We ran N12 on a (001)-oriented surface of strontium hexafluorogermanate (SrGeF₆) (space group Fm-3m, #225) (thickness t = 12.6 Å) and found that its valence band maximum below the vacuum level is 8.89 eV.